Computed values

When Sn(NMe2)4 adsorbed on hydroxylated monoclinic HfO2(-111), with 2.3 terminal OH and 2.3 bridging OH per nm² (coverage 0.76 per nm², intact) is calculated with r2SCAN+rVV10 (remark: at best metastable, as a reacted form is lower in r2SCAN+rVV10), the d_min(N_ads-Hf_surf) is 2.38 Å, the d_min(Sn_ads-O_surf) is 2.36 Å, the largest change in Sn-N bond length on adsorption is 0.125 Å, the largest change in C-N bond length on adsorption is 0.032 Å and the largest change in C-H bond length on adsorption is -0.014 Å. We ran rev-vdW-DF2 on adsorbed CH2N on Hf/N-terminated HfN(100) (remark: the program warned about an electronic state) and found that its d_min(N–Hf), adsorbate N to surface Hf is 2.04 Å, its C–H bond distance in the adsorbate is 1.11 Å and its C–N bond distance in the adsorbate is 1.26 Å.